Calculated properties

r2SCAN+U run on RbCrTiV2O8 in Cm, no. 8 (remark: without scattering by spins) finished: BTE-calculated LTC along the a axis at 300 K using r2SCAN+U = 4.06 W/(m·K), r2SCAN+U phonon thermal conductivity in the b direction at 300 K from the Boltzmann transport equation = 13.23 W/(m·K), c-axis lattice thermal conductivity at 300 K from the Boltzmann transport equation with r2SCAN+U = 4.45 W/(m·K), maximum directional κL at 300 K from the r2SCAN+U phonon Boltzmann transport equation = 13.23 W/(m·K), r2SCAN+U BTE mean phonon thermal conductivity at 300 K neglecting phonon-isotope scattering = 7.29 W/(m·K)
r2SCAN+U run on scheelite-type barium molybdate finished: BTE-calculated LTC along the a axis at 300 K using r2SCAN+U = 2.81 W/(m·K), r2SCAN+U phonon thermal conductivity in the b direction at 300 K from the Boltzmann transport equation = 2.81 W/(m·K), c-axis lattice thermal conductivity at 300 K from the Boltzmann transport equation with r2SCAN+U = 2.29 W/(m·K), maximum directional κL at 300 K from the r2SCAN+U phonon Boltzmann transport equation = 2.81 W/(m·K), r2SCAN+U BTE phonon MFP at 50% thermal conductivity accumulation at 300 K = 16.0 nm, r2SCAN+U BTE mean phonon thermal conductivity at 300 K neglecting phonon-isotope scattering = 2.65 W/(m·K)
r2SCAN+U run on MnPdPt2O6 in Cccm, no. 66 (remark: without scattering by electrons or spins; metallic, and in good metals electrons carry most of the heat; the lattice part leaves out scattering by electrons, so may be too high) finished: BTE-calculated LTC along the a axis at 300 K using r2SCAN+U = 15.16 W/(m·K), r2SCAN+U phonon thermal conductivity in the b direction at 300 K from the Boltzmann transport equation = 22.35 W/(m·K), c-axis lattice thermal conductivity at 300 K from the Boltzmann transport equation with r2SCAN+U = 25.87 W/(m·K), maximum directional κL at 300 K from the r2SCAN+U phonon Boltzmann transport equation = 25.87 W/(m·K), r2SCAN+U BTE mean phonon thermal conductivity at 300 K neglecting phonon-isotope scattering = 21.46 W/(m·K)
r2SCAN+U run on Cu5V2O8 in P21/c (remark: without scattering by spins) finished: BTE-calculated LTC along the a axis at 300 K using r2SCAN+U = 1.32 W/(m·K), r2SCAN+U phonon thermal conductivity in the b direction at 300 K from the Boltzmann transport equation = 1.78 W/(m·K), c-axis lattice thermal conductivity at 300 K from the Boltzmann transport equation with r2SCAN+U = 1.74 W/(m·K), maximum directional κL at 300 K from the r2SCAN+U phonon Boltzmann transport equation = 2.59 W/(m·K), r2SCAN+U BTE mean phonon thermal conductivity at 300 K neglecting phonon-isotope scattering = 1.83 W/(m·K)
r2SCAN+U run on ordered Cd0.5Zn1.5Ni2PdPtO8 in C2, no. 5 (remark: without scattering by spins) finished: BTE-calculated LTC along the a axis at 300 K using r2SCAN+U = 16.68 W/(m·K), r2SCAN+U phonon thermal conductivity in the b direction at 300 K from the Boltzmann transport equation = 17.30 W/(m·K), c-axis lattice thermal conductivity at 300 K from the Boltzmann transport equation with r2SCAN+U = 16.90 W/(m·K), maximum directional κL at 300 K from the r2SCAN+U phonon Boltzmann transport equation = 17.50 W/(m·K), r2SCAN+U BTE mean phonon thermal conductivity at 300 K neglecting phonon-isotope scattering = 17.22 W/(m·K)
r2SCAN+U run on MgVO2 in R-3m, no. 166 (remark: without scattering by spins) finished: BTE-calculated LTC along the a axis at 300 K using r2SCAN+U = 33.14 W/(m·K), r2SCAN+U phonon thermal conductivity in the b direction at 300 K from the Boltzmann transport equation = 33.14 W/(m·K), c-axis lattice thermal conductivity at 300 K from the Boltzmann transport equation with r2SCAN+U = 19.76 W/(m·K), maximum directional κL at 300 K from the r2SCAN+U phonon Boltzmann transport equation = 33.14 W/(m·K), r2SCAN+U BTE mean phonon thermal conductivity at 300 K neglecting phonon-isotope scattering = 29.97 W/(m·K)
r2SCAN+U run on CaThV2O8 in I-4m2, no. 119 finished: BTE-calculated LTC along the a axis at 300 K using r2SCAN+U = 5.72 W/(m·K), r2SCAN+U phonon thermal conductivity in the b direction at 300 K from the Boltzmann transport equation = 5.72 W/(m·K), c-axis lattice thermal conductivity at 300 K from the Boltzmann transport equation with r2SCAN+U = 7.09 W/(m·K), maximum directional κL at 300 K from the r2SCAN+U phonon Boltzmann transport equation = 7.09 W/(m·K), r2SCAN+U BTE phonon MFP at 50% thermal conductivity accumulation at 300 K = 32.7 nm, r2SCAN+U BTE mean phonon thermal conductivity at 300 K neglecting phonon-isotope scattering = 6.19 W/(m·K)
r2SCAN+U run on TbBiV2W2O12 in P2_1, no. 4 (remark: without scattering by spins) finished: BTE-calculated LTC along the a axis at 300 K using r2SCAN+U = 2.70 W/(m·K), r2SCAN+U phonon thermal conductivity in the b direction at 300 K from the Boltzmann transport equation = 2.48 W/(m·K), c-axis lattice thermal conductivity at 300 K from the Boltzmann transport equation with r2SCAN+U = 2.05 W/(m·K), maximum directional κL at 300 K from the r2SCAN+U phonon Boltzmann transport equation = 2.73 W/(m·K), r2SCAN+U BTE mean phonon thermal conductivity at 300 K neglecting phonon-isotope scattering = 2.41 W/(m·K)